Relaxed structures from a DFT study of interstitial O near the interface of amorphous HfO2 on monolayer WS2

They can include metastable forms and reference structures, such as a clean host or a free molecule. Learned potentials proposed many of the starting structures, and made any amorphous part.

A periodic cell (H8Hf46O97S32W16, charge -1, net moment 1 μB), relaxed in r2SCAN+rVV10:
199
Lattice="12.6808 0 0 0 10.9819 0 0 0 19.6542" pbc="T T T"
S 12.555 9.955 1.441
S 1.448 1.729 1.483
S 4.6 1.732 1.513
S 7.756 1.722 1.494
S 10.949 1.731 1.486
S 9.363 4.436 1.516
S 3.03 4.473 1.534
S 6.186 4.456 1.524
S 12.537 4.45 1.496
S 1.449 7.199 1.493
S 4.595 7.226 1.538
S 7.754 7.189 1.496
S 10.945 7.176 1.462
S 3.038 9.965 1.497
S 6.179 9.971 1.516
S 9.359 9.972 1.463
W 9.358 0.808 3.037
W 12.533 0.796 3.027
W 9.356 6.285 3.046
W 12.535 6.288 3.048
W 1.44 9.039 3.037
W 7.772 9.034 3.039
W 10.962 9.03 2.994
W 3.012 0.814 3.066
W 6.186 0.808 3.077
W 1.434 3.545 3.074
W 4.608 3.548 3.091
W 7.772 3.542 3.075
W 10.955 3.541 3.076
W 3.023 6.3 3.092
W 6.184 6.293 3.082
W 4.608 9.05 3.087
S 9.382 9.932 4.55
S 1.402 1.706 4.606
S 4.597 1.714 4.647
S 7.783 1.708 4.636
S 10.942 1.686 4.615
S 6.197 4.468 4.647
S 9.365 4.466 4.634
S 12.533 4.472 4.637
S 1.425 7.22 4.627
S 7.783 7.217 4.621
S 10.937 7.219 4.577
S 12.53 9.938 4.568
S 3.004 9.967 4.63
S 6.21 9.953 4.639
S 3.021 4.462 4.657
S 4.61 7.222 4.658
H 9.392 10.201 6.741
O 2.475 1.705 7.127
H 11.231 7.099 7.118
H 9.536 3.252 7.228
O 12.328 2.497 7.27
H 6.359 5.25 7.449
O 12.142 7.226 7.41
O 12.033 10.497 7.387
O 3.652 6.497 7.547
O 4.476 9.39 7.525
O 9.37 10.82 7.478
O 6.723 6.143 7.578
O 5.327 3.713 7.723
O 1.657 4.489 7.682
Hf 11.066 1.145 7.916
O 1.928 9.433 7.853
Hf 3.202 0.092 7.965
O 9.366 2.698 8.007
O 5.169 0.879 8.087
Hf 3.641 4.647 8.22
O 11.074 4.821 8.393
Hf 12.657 9.006 8.427
Hf 1.246 2.534 8.466
O 7.504 8.898 8.457
Hf 0.183 5.571 8.606
Hf 6.477 2.395 8.702
Hf 3.333 8.037 8.688
Hf 5.867 10.06 8.896
O 1.355 7.264 9.098
Hf 7.189 6.996 9.245
O 7.411 0.578 9.28
O 9.085 6.282 9.387
O 10.655 8.729 9.386
Hf 9.02 9.99 9.439
O 1.971 0.779 9.502
O 7.489 4.101 9.534
O 12.571 1.29 9.559
O 3.083 3.117 9.552
Hf 9.596 4.287 9.593
O 5.274 7.835 9.642
O 10.288 0.598 9.671
O 3.873 10.232 9.78
O 0.728 4.078 10.09
O 3.583 5.5 10.086
O 0.477 9.502 10.349
O 12.138 6.396 10.411
O 5.818 2.384 10.556
O 11.023 3.113 10.678
O 8.413 8.403 10.827
Hf 10.17 7.262 10.908
O 3.05 8.007 10.91
O 6.098 10.175 10.935
O 6.559 6.045 11.05
Hf 0.933 0.395 11.223
O 8.422 2.51 11.214
Hf 0.912 7.692 11.186
Hf 2.682 3.93 11.326
O 10.18 5.264 11.417
Hf 4.625 6.628 11.392
O 8.754 10.809 11.407
Hf 10.173 1.494 11.457
Hf 6.95 0.924 11.556
Hf 6.811 4.02 11.55
Hf 12.093 4.604 11.696
Hf 4.121 9.871 11.715
O 1.415 5.505 11.979
O 1.664 2.19 12.073
O 11.589 8.117 12.127
O 4.781 4.382 12.174
O 11.914 0.629 12.329
O 2.172 10.255 12.373
O 5.257 8.36 12.501
Hf 8.146 9.208 12.742
O 4.747 0.471 12.785
O 9.181 7.315 13.008
O 6.68 2.424 13.133
O 8.118 4.598 13.076
O 1.445 7.867 13.07
O 3.675 6.457 13.268
O 9.713 1.595 13.443
O 12.209 3.498 13.403
O 7.22 10.857 13.394
O 9.871 9.701 13.548
O 2.677 3.947 13.604
O 12.122 6.063 13.676
Hf 1.708 6.019 14.032
Hf 10.98 7.865 14.046
Hf 1.24 2.518 14.135
Hf 11.057 0.225 14.238
O 5.955 5.866 14.225
Hf 8.428 2.945 14.331
Hf 4.534 4.4 14.389
Hf 7.992 6.218 14.418
Hf 4.973 7.666 14.385
O 7.112 8.243 14.447
Hf 1.581 9.418 14.353
Hf 5.788 0.817 14.455
O 1.668 0.492 14.641
O 12.209 9.487 14.573
O 3.516 9.053 14.841
O 4.639 2.424 15.094
Hf 11.481 4.715 15.213
O 9.934 6.131 15.162
O 0.861 4.488 15.334
O 12.366 1.66 15.38
O 1.35 7.481 15.402
O 10.102 3.212 15.52
O 3.328 5.649 15.531
O 7.391 1.739 15.593
O 7.773 4.479 15.562
O 5.621 10.233 15.713
O 10.068 0.474 15.907
O 9.842 8.683 15.954
O 2.184 2.533 16.113
O 11.935 6.495 16.426
O 5.167 7.712 16.404
O 7.782 6.881 16.526
O 5.233 4.401 16.621
Hf 7.018 8.837 16.61
O 1.592 9.622 16.634
Hf 1.208 0.664 16.721
Hf 3.83 9.455 16.871
Hf 11.143 2.029 17.078
Hf 4.17 2.42 17.094
Hf 10.12 7.069 17.137
O 11.764 4.031 17.196
O 3.276 0.477 17.302
Hf 1.162 3.922 17.306
Hf 0.777 7.676 17.262
O 7.986 10.454 17.275
O 12.004 0.059 17.447
Hf 7.129 5.011 17.362
Hf 7.664 1.499 17.547
Hf 3.731 5.91 17.472
Hf 10.183 10.123 17.459
O 2.993 7.851 17.822
O 5.719 1.528 17.95
O 1.561 5.859 17.88
O 0.485 2.15 18.03
O 11.574 8.403 17.972
O 3.175 3.921 18.083
O 7.759 3.385 18.191
O 9.117 5.604 18.24
O 5.578 9.326 18.185
O 9.679 1.231 18.262
O 8.942 8.441 18.348
O 5.584 6.035 18.549
H 9.499 4.813 18.64
H 5.794 10.166 18.614
H 5.728 6.884 18.988
H 8.797 8.187 19.266

A periodic cell (H8Hf46O97S32W16, net moment 2 μB), relaxed in r2SCAN+rVV10:
199
Lattice="12.6808 0 0 0 10.9819 0 0 0 19.6542" pbc="T T T"
S 1.44 1.686 1.51
S 4.595 1.689 1.535
S 7.752 1.684 1.515
S 10.944 1.688 1.511
S 6.179 4.418 1.539
S 9.355 4.398 1.533
S 12.533 4.407 1.523
S 10.941 7.138 1.484
S 1.445 7.154 1.521
S 7.748 7.151 1.512
S 3.03 9.921 1.524
S 6.172 9.928 1.536
S 9.353 9.933 1.487
S 12.55 9.913 1.47
S 3.022 4.428 1.559
S 4.589 7.181 1.558
W 10.956 8.989 3.016
W 3.007 0.773 3.09
W 6.182 0.767 3.095
W 9.352 0.769 3.057
W 12.527 0.754 3.055
W 1.43 3.5 3.102
W 4.605 3.507 3.109
W 7.765 3.505 3.09
W 10.946 3.502 3.095
W 9.348 6.247 3.062
W 12.526 6.245 3.071
W 3.021 6.257 3.115
W 6.179 6.253 3.098
W 1.434 8.993 3.063
W 4.602 9.006 3.107
W 7.765 8.995 3.057
S 1.404 1.664 4.626
S 7.777 1.672 4.65
S 10.933 1.65 4.632
S 9.355 4.429 4.648
S 1.42 7.171 4.647
S 7.777 7.177 4.636
S 10.928 7.176 4.595
S 3.002 9.92 4.646
S 9.373 9.893 4.568
S 12.521 9.893 4.588
S 4.596 1.673 4.662
S 3.02 4.419 4.674
S 6.194 4.429 4.662
S 12.523 4.428 4.655
S 4.61 7.178 4.675
S 6.205 9.912 4.654
H 9.468 10.162 6.774
O 2.474 1.696 7.093
O 12.351 2.478 7.237
H 9.631 3.269 7.233
H 11.194 7.086 7.207
O 12.129 7.224 7.405
O 12.034 10.486 7.364
H 6.377 5.245 7.455
O 3.657 6.503 7.525
O 4.483 9.39 7.504
O 9.381 10.822 7.468
O 6.744 6.141 7.56
O 5.334 3.718 7.704
O 1.667 4.489 7.661
O 1.933 9.43 7.83
Hf 11.08 1.141 7.919
Hf 3.207 0.086 7.954
O 9.421 2.697 7.988
O 5.169 0.877 8.071
Hf 3.651 4.653 8.211
O 11.089 4.822 8.373
O 7.516 8.899 8.446
Hf 12.662 9.004 8.422
Hf 1.254 2.539 8.458
Hf 0.198 5.572 8.602
Hf 6.47 2.393 8.703
Hf 3.341 8.038 8.68
Hf 5.877 10.059 8.882
O 1.364 7.269 9.083
Hf 7.204 6.998 9.234
O 7.419 0.583 9.263
O 9.1 6.282 9.375
O 10.663 8.729 9.375
Hf 9.027 9.991 9.44
O 1.98 0.783 9.485
O 12.583 1.295 9.544
O 3.092 3.116 9.53
O 7.51 4.083 9.52
Hf 9.612 4.287 9.582
O 5.286 7.833 9.624
O 10.305 0.59 9.673
O 3.877 10.218 9.762
O 0.736 4.075 10.071
O 3.595 5.5 10.073
O 0.49 9.504 10.337
O 12.152 6.394 10.404
O 5.82 2.386 10.555
O 11.033 3.108 10.67
O 8.424 8.401 10.821
Hf 10.181 7.259 10.904
O 3.062 8.002 10.9
O 6.101 10.18 10.916
O 6.572 6.039 11.031
Hf 0.944 0.396 11.216
O 8.427 2.505 11.22
Hf 0.924 7.693 11.18
Hf 2.701 3.926 11.319
O 10.193 5.26 11.406
Hf 4.639 6.627 11.384
O 8.758 10.809 11.402
Hf 10.18 1.493 11.457
Hf 6.828 4.019 11.545
Hf 6.952 0.923 11.556
Hf 12.107 4.599 11.69
Hf 4.134 9.868 11.703
O 1.433 5.496 11.967
O 1.677 2.192 12.058
O 11.603 8.117 12.118
O 4.794 4.386 12.163
O 11.928 0.628 12.323
O 2.184 10.256 12.361
O 5.272 8.358 12.489
Hf 8.165 9.207 12.741
O 4.765 0.47 12.772
O 9.199 7.313 13.003
O 6.686 2.428 13.133
O 8.132 4.598 13.074
O 1.458 7.863 13.061
O 3.692 6.456 13.263
O 9.727 1.592 13.444
O 12.223 3.492 13.396
O 7.23 10.854 13.388
O 9.888 9.7 13.547
O 2.697 3.941 13.593
O 12.136 6.057 13.663
Hf 1.726 6.014 14.022
Hf 11.001 7.863 14.039
Hf 1.257 2.516 14.129
Hf 11.074 0.225 14.236
O 5.971 5.864 14.222
Hf 8.442 2.944 14.328
Hf 1.599 9.417 14.344
Hf 5.799 0.817 14.449
Hf 4.553 4.395 14.381
Hf 8.009 6.216 14.416
Hf 4.99 7.665 14.377
O 7.129 8.242 14.444
O 1.686 0.491 14.635
O 12.227 9.485 14.569
O 3.537 9.057 14.83
O 4.657 2.425 15.098
Hf 11.498 4.712 15.204
O 9.95 6.129 15.16
O 0.877 4.483 15.324
O 12.385 1.659 15.381
O 1.379 7.478 15.393
O 10.117 3.21 15.52
O 3.344 5.635 15.527
O 7.406 1.735 15.588
O 7.792 4.479 15.565
O 5.639 10.234 15.713
O 10.087 0.474 15.91
O 9.865 8.683 15.957
O 2.206 2.531 16.111
O 11.956 6.498 16.409
O 5.181 7.709 16.4
O 7.799 6.886 16.532
O 5.253 4.401 16.632
Hf 7.031 8.841 16.599
O 1.613 9.621 16.626
Hf 1.229 0.664 16.717
Hf 3.844 9.452 16.862
Hf 11.163 2.029 17.075
Hf 4.191 2.418 17.097
Hf 10.143 7.065 17.133
O 11.783 4.032 17.192
O 3.295 0.475 17.305
Hf 1.182 3.921 17.297
Hf 0.8 7.672 17.25
O 8.006 10.447 17.287
Hf 7.146 5.011 17.362
O 12.025 0.058 17.451
Hf 7.686 1.497 17.539
Hf 3.752 5.907 17.465
Hf 10.207 10.118 17.456
O 3.012 7.85 17.826
O 1.581 5.857 17.879
O 5.742 1.524 17.958
O 0.507 2.152 18.033
O 11.605 8.394 17.977
O 3.195 3.918 18.091
O 7.774 3.383 18.199
O 5.593 9.332 18.185
O 9.699 1.232 18.27
O 9.143 5.602 18.251
O 8.985 8.437 18.366
H 9.53 4.788 18.593
O 5.603 6.05 18.561
H 5.809 10.192 18.575
H 5.751 6.936 18.918
H 8.862 8.165 19.28

A periodic cell (H8Hf46O97S32W16), relaxed in r2SCAN+rVV10:
199
Lattice="12.6808 0 0 0 10.9819 0 0 0 19.6542" pbc="T T T"
S 1.08 1.25 1.49
S 4.252 1.256 1.484
S 7.432 1.263 1.493
S 10.603 1.268 1.532
S 2.658 3.992 1.488
S 5.84 4 1.478
S 9.023 4.002 1.506
S 12.181 3.999 1.487
S 1.085 6.752 1.47
S 4.247 6.755 1.488
S 7.436 6.756 1.489
S 10.601 6.75 1.482
S 2.679 9.502 1.478
S 5.841 9.499 1.513
S 9.011 9.522 1.53
S 12.186 9.509 1.475
W 4.252 3.087 3.048
W 2.668 5.832 3.038
W 5.842 5.834 3.04
W 12.191 5.837 3.044
W 1.092 8.579 3.036
W 10.616 8.577 3.044
W 2.667 0.342 3.053
W 5.839 0.347 3.059
W 12.191 0.334 3.067
W 9.004 0.36 3.08
W 1.082 3.083 3.057
W 7.422 3.095 3.053
W 10.607 3.106 3.078
W 9.014 5.842 3.053
W 4.254 8.581 3.057
W 7.416 8.575 3.063
S 1.08 1.248 4.616
S 4.251 1.257 4.615
S 7.409 1.273 4.634
S 10.598 1.266 4.636
S 2.671 4.012 4.606
S 5.831 4.011 4.61
S 9.004 4.019 4.627
S 12.2 4.026 4.625
S 1.1 6.749 4.606
S 4.256 6.741 4.607
S 7.421 6.747 4.612
S 10.604 6.749 4.609
S 2.667 9.489 4.616
S 5.836 9.495 4.633
S 9.016 9.473 4.597
S 12.2 9.476 4.601
H 8.946 10.053 6.732
H 11.348 7.57 6.98
O 2.091 2.062 7.153
O 3.437 2.657 7.155
H 9.014 3.463 7.166
O 11.931 10.728 7.223
O 11.938 2.637 7.367
O 12.224 7.633 7.38
O 9.151 10.748 7.367
Hf 10.679 1.187 7.517
H 6.337 5.485 7.507
O 6.792 6.347 7.586
O 1.557 4.75 7.675
O 3.608 6.622 7.737
O 8.94 2.866 7.931
O 5.477 3.991 7.906
O 4.364 9.961 7.877
O 1.986 9.973 8.013
O 5.335 1.181 8.322
Hf 3.612 4.638 8.276
Hf 3.259 0.807 8.38
O 11.177 5.034 8.428
Hf 0.085 9.438 8.419
O 7.632 8.987 8.533
Hf 0.768 2.992 8.551
Hf 0.211 5.982 8.604
Hf 3.318 8.331 8.621
Hf 6.738 2.68 8.7
Hf 6.068 10.256 8.883
O 1.347 7.683 9.082
O 7.61 0.702 9.307
Hf 7.283 7.047 9.31
O 10.508 0.758 9.437
O 0.95 1.214 9.375
O 9.223 6.483 9.447
O 10.787 8.889 9.455
Hf 9.169 10.069 9.451
O 2.974 3.095 9.611
O 7.589 4.508 9.633
O 5.348 8.129 9.568
Hf 9.714 4.453 9.671
O 0.72 4.42 10.018
O 3.765 5.482 10.209
O 3.223 0.288 10.338
O 0.47 9.814 10.393
O 12.299 6.64 10.517
O 6.076 2.596 10.562
O 11.287 3.223 10.578
O 3.117 8.352 10.747
O 5.856 10.635 10.81
O 8.517 8.565 10.897
O 8.69 2.711 11.007
Hf 10.31 7.408 10.976
O 6.53 6.272 11.141
Hf 1.235 0.592 11.227
Hf 0.943 8.076 11.218
Hf 10.419 1.609 11.329
Hf 4.639 7.003 11.277
Hf 7.221 1.105 11.445
O 10.35 5.38 11.413
O 8.99 10.957 11.364
Hf 3.024 3.991 11.491
Hf 6.921 4.217 11.61
Hf 12.296 4.755 11.734
Hf 4.107 10.242 11.87
O 1.613 5.417 12.068
O 1.855 2.337 12.157
O 11.711 8.351 12.185
O 12.122 0.804 12.252
O 4.971 4.232 12.341
O 5.269 8.636 12.494
O 2.13 10.24 12.49
Hf 8.352 9.331 12.804
O 9.377 7.429 13.031
O 4.582 0.66 13.1
O 6.971 2.465 13.064
O 8.299 4.718 13.066
O 3.849 6.566 13.144
O 1.6 7.903 13.064
O 7.197 10.9 13.188
O 9.894 1.745 13.313
O 12.372 3.603 13.428
O 10.029 9.873 13.592
O 2.891 4.035 13.739
O 12.257 6.176 13.658
Hf 1.905 6.104 14.033
Hf 11.149 7.98 14.112
Hf 11.259 0.407 14.175
Hf 1.416 2.63 14.194
O 6.119 5.984 14.217
Hf 8.633 3.054 14.319
Hf 5.11 7.773 14.339
Hf 8.149 6.324 14.426
O 7.27 8.352 14.411
Hf 1.695 9.484 14.411
Hf 5.984 0.927 14.466
Hf 4.744 4.492 14.482
O 12.34 9.633 14.599
O 1.809 0.576 14.697
O 3.647 9.127 14.862
O 4.891 2.535 15.18
Hf 11.655 4.812 15.207
O 10.082 6.194 15.175
O 12.536 1.789 15.4
O 1.037 4.603 15.361
O 1.451 7.573 15.406
O 10.277 3.302 15.509
O 7.896 4.564 15.543
O 3.549 5.885 15.496
O 7.615 1.822 15.564
O 5.803 10.344 15.687
O 10.268 0.582 15.853
O 10.016 8.739 15.911
O 2.36 2.627 16.153
O 12.077 6.597 16.421
O 5.341 7.841 16.376
O 7.944 6.972 16.505
O 5.378 4.543 16.638
Hf 7.17 8.932 16.602
O 1.734 9.707 16.675
Hf 1.369 0.753 16.754
Hf 3.992 9.545 16.866
Hf 11.311 2.131 17.084
Hf 4.327 2.49 17.139
Hf 10.26 7.137 17.144
O 11.922 4.133 17.201
O 8.17 10.559 17.197
O 3.433 0.564 17.331
Hf 1.324 4.022 17.333
Hf 0.92 7.769 17.276
Hf 7.284 5.111 17.358
Hf 10.347 10.213 17.381
O 12.156 0.162 17.462
Hf 7.83 1.591 17.532
Hf 3.9 6.031 17.477
O 3.165 7.955 17.83
O 1.723 5.965 17.876
O 5.887 1.588 17.96
O 11.699 8.488 17.966
O 0.642 2.253 18.055
O 3.349 4.041 18.086
O 9.823 1.331 18.229
O 7.885 3.473 18.179
O 5.752 9.483 18.156
O 9.258 5.677 18.254
O 9.058 8.538 18.28
O 5.76 6.158 18.54
H 5.939 10.362 18.523
H 9.632 4.883 18.653
H 5.928 6.978 19.019
H 8.943 8.424 19.229

A periodic cell (H8Hf46O97S32W16, charge +1, net moment 1 μB), relaxed in r2SCAN+rVV10:
199
Lattice="12.6808 0 0 0 10.9819 0 0 0 19.6542" pbc="T T T"
S 10.969 6.973 1.444
S 9.383 9.758 1.448
S 12.575 9.754 1.44
S 1.46 1.516 1.498
S 4.607 1.524 1.503
S 7.764 1.513 1.462
S 10.976 1.514 1.478
S 6.188 4.25 1.496
S 9.382 4.231 1.482
S 12.564 4.239 1.487
S 3.034 4.257 1.532
S 1.463 6.991 1.482
S 4.599 7.013 1.524
S 7.772 6.988 1.466
S 3.053 9.762 1.48
S 6.197 9.762 1.496
W 9.363 0.596 3.007
W 12.553 0.58 3.041
W 7.786 3.339 3.038
W 9.372 6.08 3.017
W 12.552 6.079 3.036
W 1.462 8.828 3.026
W 7.79 8.826 3.019
W 10.983 8.819 2.986
W 3.033 0.599 3.065
W 6.199 0.601 3.057
W 1.45 3.334 3.083
W 4.621 3.342 3.082
W 10.967 3.338 3.052
W 3.032 6.089 3.082
W 6.202 6.086 3.055
W 4.625 8.841 3.061
S 9.398 9.721 4.533
S 1.432 1.49 4.63
S 4.618 1.507 4.638
S 7.795 1.511 4.6
S 10.926 1.483 4.582
S 6.221 4.262 4.623
S 9.373 4.261 4.603
S 12.537 4.266 4.622
S 1.438 7.012 4.619
S 4.631 7.01 4.631
S 7.803 7.007 4.592
S 10.948 7.003 4.562
S 3.036 9.743 4.608
S 6.225 9.745 4.619
S 12.553 9.716 4.564
S 3.038 4.262 4.655
H 8.842 10.038 6.694
H 8.899 3.44 7.137
H 11.09 7.271 7.133
O 11.862 2.444 7.215
O 1.615 9.343 7.167
O 11.537 10.537 7.167
O 8.857 10.752 7.343
O 2.456 2.546 7.44
H 6.226 5.501 7.374
Hf 10.455 1.144 7.471
O 6.77 6.289 7.538
O 11.983 7.438 7.459
O 3.673 6.413 7.609
O 1.442 4.857 7.675
O 5.326 3.845 7.798
O 1.512 10.521 7.787
O 8.833 2.815 7.882
O 5.178 1.133 8.219
Hf 3.487 4.499 8.232
O 3.988 9.818 8.236
Hf 0.652 3.015 8.338
Hf 12.397 9.308 8.375
O 11.219 4.809 8.495
Hf 3.179 1.088 8.648
O 7.425 8.932 8.568
Hf 6.647 2.656 8.671
Hf 0.144 5.953 8.697
Hf 3.374 7.948 8.748
Hf 5.86 10.215 8.848
O 1.303 7.695 9.066
O 7.421 0.657 9.291
Hf 7.211 6.934 9.304
O 10.345 0.721 9.393
O 1.014 1.382 9.387
O 9.198 6.398 9.402
O 10.624 8.844 9.405
Hf 8.971 10.027 9.43
O 7.488 4.458 9.584
O 5.255 7.827 9.618
Hf 9.646 4.377 9.695
O 3.314 2.938 9.752
O 0.763 4.248 10.046
O 3.535 5.507 10.112
O 0.354 9.834 10.24
O 3.052 0.234 10.469
O 5.966 2.555 10.523
O 11.179 3.151 10.625
O 12.268 6.603 10.577
O 5.664 10.557 10.77
O 3.057 8.182 10.874
O 8.427 8.484 10.872
O 8.563 2.663 10.978
Hf 10.215 7.343 10.998
Hf 1.082 0.563 11.217
O 6.549 6.194 11.176
Hf 0.883 8.143 11.236
Hf 10.28 1.538 11.324
O 8.822 10.897 11.325
Hf 7.053 1.041 11.424
O 10.276 5.327 11.408
Hf 4.6 6.731 11.417
Hf 2.869 3.928 11.48
Hf 6.835 4.151 11.591
Hf 12.23 4.67 11.747
Hf 3.944 10.059 11.88
O 1.501 5.348 12.114
O 11.966 0.721 12.232
O 1.715 2.283 12.152
O 4.84 4.44 12.214
O 11.588 8.353 12.156
O 1.882 10.074 12.424
O 5.24 8.508 12.454
Hf 8.209 9.257 12.791
O 6.784 2.418 13.03
O 9.269 7.356 13.009
O 4.403 0.463 13.143
O 8.191 4.637 13.063
O 1.41 7.809 13.099
O 7.049 10.839 13.152
O 9.739 1.666 13.293
O 3.718 6.558 13.293
O 12.251 3.528 13.428
O 9.874 9.814 13.582
O 2.833 3.924 13.703
O 12.109 6.107 13.665
Hf 1.779 6.031 14.069
Hf 11.023 7.923 14.102
Hf 11.116 0.343 14.179
Hf 1.307 2.558 14.199
O 5.997 5.964 14.227
Hf 8.493 2.972 14.322
Hf 8.038 6.25 14.427
Hf 5.053 7.799 14.361
O 7.201 8.296 14.432
Hf 1.546 9.395 14.426
Hf 5.828 0.827 14.463
Hf 4.629 4.468 14.527
O 12.197 9.574 14.597
O 1.68 0.491 14.669
O 3.511 9.06 14.845
O 4.779 2.469 15.161
Hf 11.523 4.733 15.208
O 9.963 6.13 15.182
O 0.911 4.503 15.344
O 12.412 1.712 15.391
O 1.325 7.494 15.439
O 7.479 1.723 15.539
O 10.139 3.225 15.495
O 7.752 4.489 15.526
O 3.349 5.686 15.579
O 5.683 10.207 15.65
O 10.136 0.515 15.858
O 9.922 8.666 15.912
O 2.244 2.543 16.143
O 5.204 7.75 16.398
O 11.963 6.492 16.462
O 7.823 6.888 16.505
O 5.264 4.465 16.641
Hf 1.251 0.673 16.742
Hf 7.053 8.843 16.651
O 1.61 9.625 16.681
Hf 3.853 9.449 16.876
Hf 11.193 2.043 17.088
Hf 4.212 2.406 17.126
Hf 10.148 7.068 17.148
O 11.802 4.036 17.191
O 8.05 10.479 17.179
O 3.323 0.48 17.309
Hf 1.204 3.936 17.33
Hf 0.794 7.676 17.313
O 12.04 0.078 17.443
Hf 7.181 5.031 17.363
Hf 10.229 10.139 17.403
Hf 7.728 1.51 17.515
Hf 3.77 5.928 17.519
O 3.029 7.861 17.846
O 5.786 1.508 17.933
O 1.593 5.867 17.919
O 0.526 2.163 18.046
O 11.573 8.418 17.985
O 3.226 3.931 18.1
O 9.716 1.218 18.241
O 7.818 3.39 18.151
O 5.606 9.427 18.162
O 9.14 5.62 18.26
O 8.906 8.466 18.281
O 5.658 6.041 18.549
H 5.784 10.311 18.521
H 9.517 4.836 18.677
H 5.816 6.808 19.112
H 8.772 8.264 19.213
